Computed values

formula & space group & case & functional & remark & surface energy per unit area [J/m2] \\
\hline
α-Sr$_2$VO$_4$(1 0 0) surface & - & 7.6 Å slab & MACE-MPA-0 (machine-learned potential) & - & 0.8 \\
Cu6InSn & P-6m2 & (11-20) surface, 8.1 Å film & r2SCAN & - & 1.1 \\
Fr$_2$Se(1 1 0) surface & Fm$\bar{3}$m, #225 & 14.9 Å slab & r2SCAN & - & 0.2 \\
Ag$_2$ZnIn(1 0 0) surface & I4/mmm, #139 & 6.2 Å slab & LDA & doubtful: it includes the strain energy of another functional's geometry & 1.1 \\
BaMgAg(0 0 1) surface & Pnma, #62 & 13.5 Å slab & rev-vdW-DF2 & doubtful: it includes the strain energy of another functional's geometry & 0.6 \\
YIr$_2$GaSi(1 0 0) surface & P4/nmm, #129 & 6.1 Å slab & HSE06 & doubtful: it includes the strain energy of another functional's geometry & 1.8 \\
inverse perovskite Ba$_3$GeO(1 0 0) surface & Pnma, #62 & 3.8 Å slab & SOGGA & doubtful: it includes the strain energy of another functional's geometry & 0.6 \\
LaYBi(1 0 0) surface & P4/nmm, #129 & 6.9 Å slab & HISS & doubtful: it includes the strain energy of another functional's geometry & 1.0 \\
Sr$_2$IrAuIn$_4$(0 1 0) surface & Amm2, #38 & 6.7 Å slab & LDA & doubtful: it includes the strain energy of another functional's geometry & 1.2 \\
LaOBr & P4/nmm & (101) surface, 14.3 Å film & PBEsol & - & 0.8 \\
SrCaAuAl(0 1 0) surface & Amm2, #38 & 8.7 Å slab & PBEsol & - & 0.7 \\
RbO4I & I41/a & (001) surface, 9.7 Å film & r2SCAN & - & 0.2 \\
Tl$_2$ZnF$_4$(0 0 1) surface & I4/mmm, #139 & 6.9 Å slab & PBEsol & - & 0.1 \\
CsKS(1 0 0) surface & P4/nmm, #129 & 15.1 Å slab & HSEsol & doubtful: it includes the strain energy of another functional's geometry & 0.2 \\
NbCuAl & I4mm & (100) surface, 4.3 Å film & MACE-MPA-0 (machine-learned potential) & - & 1.9 \\
BaAu$_2$GaAl(1 0 0) surface & I$\bar{4}$m2, #119 & 8.9 Å slab & PET-OMAD-S (machine-learned potential) & - & 0.8 \\